## additional Cl atom in a-W$_{2}$C, averaged over the simulated samples
r2SCAN meta-GGA results
remark: not checked against measurements; the glass itself settled at a saddle, which makes this unsure; a learned potential made the glass
zero-point energy correction to the activation energy for permeation, Cl$_{2}$(g) reference: 0.03 eV